compound; symmetry; case; theory; remark; result
BaNiCu; #187; -; PET-OMat-S (machine-learned potential); -; "G_VRH 23.60 GPa; Young's modulus E in the Hill approximation 60.90 GPa; c11 85.88 GPa; c12 42.05 GPa; c13 25.77 GPa; c33 79.21 GPa"
IrPd3; #221; -; SevenNet-0 (machine-learned potential); -; "G_VRH 55.33 GPa; Young's modulus E in the Hill approximation 151.5 GPa; c11 230.1 GPa; c12 173.6 GPa; c44 86.62 GPa; polycrystalline Poisson's ratio ν (Hill average) 0.369"
Mn5Pt; #65; -; PET-OMat-S (machine-learned potential); -; "G_VRH 77.28 GPa; Young's modulus E in the Hill approximation 180.7 GPa; polycrystalline Poisson's ratio ν (Hill average) 0.169; longitudinal wave velocity of the polycrystalline aggregate 4.379 km s⁻¹; shear sound speed (polycrystalline) 2.764 km s⁻¹; Debye temperature from elastic constants 386.6 K"
CaSrZnN2; #107; -; GGA-PBEsol; -; "G_VRH 40.61 GPa; Young's modulus E in the Hill approximation 103.8 GPa; c11 136.6 GPa; c12 34.35 GPa; c13 43.12 GPa"
NbPd; #123; -; PET-OMAD-S (machine-learned potential); -; "G_VRH 85.15 GPa; Young's modulus E in the Hill approximation 221.3 GPa; c11 321.3 GPa; c12 88.76 GPa; c13 136.6 GPa; c33 291.7 GPa"
In4PBiSb2; #38; -; HSE; -; "G_VRH 23.47 GPa; Young's modulus E in the Hill approximation 60.07 GPa; polycrystalline Poisson's ratio ν (Hill average) 0.280; longitudinal wave velocity of the polycrystalline aggregate 3.616 km s⁻¹; shear sound speed (polycrystalline) 1.999 km s⁻¹; Debye temperature from elastic constants 206.1 K"
Pb5CdSe6; C2/m; -; GGA-PBEsol; -; "G_VRH 25.68 GPa; Young's modulus E in the Hill approximation 66.63 GPa; polycrystalline Poisson's ratio ν (Hill average) 0.297; longitudinal wave velocity of the polycrystalline aggregate 3.296 km s⁻¹; shear sound speed (polycrystalline) 1.770 km s⁻¹"
Pd2Au8InSn; #2; -; SevenNet-l3i5 (machine-learned potential); -; "G_VRH 11.57 GPa; Young's modulus E in the Hill approximation 33.62 GPa; Γ-point frequency of the computational cell's topmost phonon branch 129.6 cm⁻¹; energy relative to the composition-weighted average of PdAu4In and PdAu4Sn in their C2/m forms -0.944 meV atom⁻¹; polycrystalline Poisson's ratio ν (Hill average) 0.453; longitudinal wave velocity of the polycrystalline aggregate 2.961 km s⁻¹"
Cs2AgI; #123; -; SevenNet-l3i5 (machine-learned potential); -; "G_VRH 4.73 GPa; Young's modulus E in the Hill approximation 12.46 GPa; c11 17.71 GPa; c12 6.64 GPa; c13 7.08 GPa; c33 26.41 GPa"
Ca3BeN2O; #123; -; MACE-MPA-0 (machine-learned potential); -; "G_VRH 54.06 GPa; Young's modulus E in the Hill approximation 136.4 GPa; c11 184.3 GPa; c12 48.22 GPa; c13 43.81 GPa; c33 218.7 GPa"
Mg2Al3In3; C222; -; PET-OMat-S (machine-learned potential); -; "G_VRH 10.60 GPa; Young's modulus E in the Hill approximation 29.77 GPa; Γ-point frequency of the computational cell's topmost phonon branch 230.7 cm⁻¹; polycrystalline Poisson's ratio ν (Hill average) 0.404; longitudinal wave velocity of the polycrystalline aggregate 3.775 km s⁻¹; shear sound speed (polycrystalline) 1.514 km s⁻¹"
RhNiSi4; #166; -; PET-OMat-S (machine-learned potential); -; "G_VRH 29.36 GPa; Young's modulus E in the Hill approximation 82.77 GPa; c11 190.8 GPa; c12 121.5 GPa; c13 140.7 GPa; c33 188.8 GPa"
VIrCo; #194; -; MACE-MPA-0 (machine-learned potential); -; "G_VRH 134.2 GPa; Young's modulus E in the Hill approximation 344.2 GPa; c11 436.0 GPa; c12 170.8 GPa; c13 142.2 GPa; c33 606.8 GPa"
ordered BiSeI0.25Cl0.75; #8; -; PET-MAD-S 1.6+D3(BJ) (machine-learned potential); -; "G_VRH 11.97 GPa; Young's modulus E in the Hill approximation 30.11 GPa; Γ-point frequency of the computational cell's topmost phonon branch 207.4 cm⁻¹; energy relative to the composition-weighted average of BiSeI and BiSeCl in their P63mc forms 4.961 meV atom⁻¹; polycrystalline Poisson's ratio ν (Hill average) 0.258"
InGa2BAs4; #25; -; MACE-MPA-0 (machine-learned potential); -; "G_VRH 29.90 GPa; Young's modulus E in the Hill approximation 78.13 GPa; polycrystalline Poisson's ratio ν (Hill average) 0.306; empirically estimated Vickers hardness 4.515 GPa; longitudinal wave velocity of the polycrystalline aggregate 4.536 km s⁻¹; shear sound speed (polycrystalline) 2.396 km s⁻¹"
ZnAlPS; #160; -; PET-OMat-S (machine-learned potential); -; "G_VRH 41.21 GPa; Young's modulus E in the Hill approximation 104.3 GPa; c11 135.2 GPa; c12 45.91 GPa; c13 38.43 GPa; c33 149.6 GPa"
NiPt2Au9; #12; -; PET-OMat-S (machine-learned potential); -; "G_VRH 18.29 GPa; Young's modulus E in the Hill approximation 52.77 GPa; Γ-point frequency of the computational cell's topmost phonon branch 169.7 cm⁻¹; energy relative to the composition-weighted average of PtAu3 and NiAu3 in their R-3m forms -0.385 meV atom⁻¹; polycrystalline Poisson's ratio ν (Hill average) 0.443; longitudinal wave velocity of the polycrystalline aggregate 3.131 km s⁻¹"
CoCu4Sn; #216; -; PET-OMat-S (machine-learned potential); not the ground state; "G_VRH 33.10 GPa; Young's modulus E in the Hill approximation 90.71 GPa; c11 151.8 GPa; c12 99.07 GPa; c44 38.54 GPa; polycrystalline Poisson's ratio ν (Hill average) 0.370"
AlAsO4; #82; using the AlPO4 cell parameters; GGA-PBEsol; -; "G_VRH 16.17 GPa; Young's modulus E in the Hill approximation 39.80 GPa; c11 56.97 GPa; c12 -7.10 GPa; c13 20.47 GPa"
Na2TlNbO4; #121; -; MACE-MPA-0 (machine-learned potential); doubtful: it relaxed to a cell whose proportions differ from the given one's by over 8%; "G_VRH 6.08 GPa; Young's modulus E in the Hill approximation 16.94 GPa; c11 71.25 GPa; c12 30.90 GPa; c13 32.84 GPa; c33 23.42 GPa"
BaSr2Ga; #99; -; PET-OMAD-S (machine-learned potential); -; "G_VRH 11.07 GPa; Young's modulus E in the Hill approximation 26.87 GPa; c11 34.28 GPa; c12 6.97 GPa; c13 9.92 GPa; c33 21.01 GPa"
Al4NPAs2; #6; -; GFN1-xTB (tight binding); -; "G_VRH 31.13 GPa; Young's modulus E in the Hill approximation 81.34 GPa; polycrystalline Poisson's ratio ν (Hill average) 0.306; empirically estimated Vickers hardness 4.701 GPa; longitudinal wave velocity of the polycrystalline aggregate 5.797 km s⁻¹; shear sound speed (polycrystalline) 3.062 km s⁻¹"
NiAu2Zn; #123; -; MACE-MPA-0 (machine-learned potential); -; "G_VRH 41.90 GPa; Young's modulus E in the Hill approximation 114.0 GPa; c11 184.2 GPa; c12 109.8 GPa; c13 122.0 GPa; c33 155.6 GPa"
CsNa2Bi; #225; -; SOGGA; -; "G_VRH 9.50 GPa; Young's modulus E in the Hill approximation 24.00 GPa; c11 33.96 GPa; c12 8.36 GPa; c44 7.77 GPa; polycrystalline Poisson's ratio ν (Hill average) 0.263"